Task: estimate the DFT-HSE06 result for a neutral rhodium-on-palladium antisite defect in RuRh6Pd in P4/mmm (calculated in a cell of 32 atoms).
Answer: density of states within about 0.4 eV of the Fermi energy 0.890 states/eV per atom

Q: What does DFT-PBEsol give for Ti2SiAs3 in P-4m2?
A: The density of states within about 0.4 eV of the Fermi energy is 0.328 states/eV per atom.

Q: What does DFT-r2SCAN give for Y3ZrAs4 in Cmmm?
A: The density of states within about 0.4 eV of the Fermi energy is 0.249 states/eV per atom.

Q: What does DFT-PBEsol give for a gold substitutional on copper (14-fold site) in WRuCu2Al6 in C2 (1 in every 6 substituted)?
A: The density of states within about 0.4 eV of the Fermi energy is 0.462 states/eV per atom.

Task: estimate the MS1 result for a carbon substitutional on nitrogen in InGa3N2As2 in Cmm2 (1 in every 8 substituted).
Answer: density of states within about 0.4 eV of the Fermi energy 0.141 states/eV per atom

Q: What does DFT-HSE06 give for a neutral zinc-on-magnesium antisite defect in Ca2Mg3Zn in R-3m (calculated in a cell of 24 atoms)?
A: The density of states within about 0.4 eV of the Fermi energy is 0.528 states/eV per atom.

Q: What does rev-vdW-DF2 give for Al3B4N6As in R3m?
A: The density of states within about 0.4 eV of the Fermi energy is 0.057 states/eV per atom.

Q: What does HSE12 give for a titanium substitutional on tantalum (6-fold site) in Ta3ZnC2 in P6_3/mmc (1 in every 24 substituted)?
A: The density of states within about 0.4 eV of the Fermi energy is 0.271 states/eV per atom.

Task: estimate the DFT-r2SCAN result for cubic perovskite SrFeO3.
Answer: density of states within about 0.4 eV of the Fermi energy 0.176 states/eV per atom, spin polarization ratio near the Fermi energy 11.57 % and largest local magnetic moment (spin contribution) 3.291 μ_B
In the lab, it shows an ordered moment of 2.7 μB (cubic perovskite, for Fe, spiral order, near-stoichiometric oxygen).

Task: estimate the AM05 result for a neutral silicon-on-selenium antisite defect (site 2 of 2) in Y4SiSe3 in I4/mmm (calculated in a cell of 32 atoms).
Answer: density of states within about 0.4 eV of the Fermi energy 0.302 states/eV per atom

Task: estimate the DFT-r2SCAN result for a scandium substitutional on iridium in IrGe4 in P3_121 (1 in every 6 substituted).
Answer: density of states within about 0.4 eV of the Fermi energy 0.292 states/eV per atom

Task: estimate the DFT-HSE06 result for a germanium substitutional on gallium (site 1 of 3) in La2Au3ZnGa4 in P-4m2 (1 in every 16 substituted).
Answer: density of states within about 0.4 eV of the Fermi energy 0.363 states/eV per atom

Q: What does SOGGA11 give for HfMn5O6 in P-6 (remark: not the ground state)?
A: The density of states within about 0.4 eV of the Fermi energy is 0.397 states/eV per atom, the spin polarization ratio near the Fermi energy is -57.37 %, the largest local magnetic moment (spin contribution) is 4.463 μ_B and the HfO–MnO mixing energy (P-62m endmembers as reference) is -154.8 meV per atom.

Task: estimate the rVV10 result for a neutral sulfur vacancy (next to 3 Sn) in SnPt2S2Se4 in P3m1 (calculated in a cell of 36 atoms).
Answer: density of states within about 0.4 eV of the Fermi energy 0.207 states/eV per atom

Task: estimate the HISS result for lanthanum at a substitutional site (12-fold site) in W in Pm-3n (12.5% La doping).
Answer: density of states within about 0.4 eV of the Fermi energy 0.633 states/eV per atom

Q: What does DFT-PBEsol give for B2 NiAl in Pm-3m?
A: The density of states within about 0.4 eV of the Fermi energy is 0.448 states/eV per atom.

Task: estimate the DFT-PBEsol result for a tin substitutional on indium in Pd3Cu3In2 in Pmmm (1 in every 8 substituted).
Answer: density of states within about 0.4 eV of the Fermi energy 0.332 states/eV per atom

Q: What does DFT-HSE06 give for a nitrogen substitutional on carbon (site 6 of 8) in Si3C4 in Imm2 (6.25% N doping)?
A: The density of states within about 0.4 eV of the Fermi energy is 0.070 states/eV per atom.

Q: What does AM05 give for a titanium substitutional on scandium (site 2 of 3) in Sc5Ir6Sn in C2/m (1 in every 10 substituted)?
A: The density of states within about 0.4 eV of the Fermi energy is 0.337 states/eV per atom.

Task: estimate the OFR2 result for Pd4Zn2GaSn in P4/mmm.
Answer: density of states within about 0.4 eV of the Fermi energy 0.393 states/eV per atom

Task: estimate the r²SCAN-L result for Mo2Ru2CN in Pm.
Answer: density of states within about 0.4 eV of the Fermi energy 0.622 states/eV per atom

Task: estimate the DFT-PBEsol result for a carbon substitutional on nitrogen (site 4 of 5) in Ga5AlN5P in Cm (10% C doping).
Answer: density of states within about 0.4 eV of the Fermi energy 0.093 states/eV per atom

Q: What does DFT-HSE06 give for a tantalum substitutional on hafnium in HfNb2Mo in F-43m (1 in every 8 substituted)?
A: The density of states within about 0.4 eV of the Fermi energy is 1.128 states/eV per atom.

Q: What does DFT-r2SCAN give for a neutral platinum-on-bismuth antisite defect (site 1 of 2) in Sr8PtBi5 in I-4 (calculated in a cell of 28 atoms)?
A: The density of states within about 0.4 eV of the Fermi energy is 0.477 states/eV per atom.